- Ca₇BeMn₈Te₈O₄₈ (P1, triclinic): r²SCAN+U crystallographic density D_x 4.79 g/cm^3, energy relative to competing phases 46 meV/atom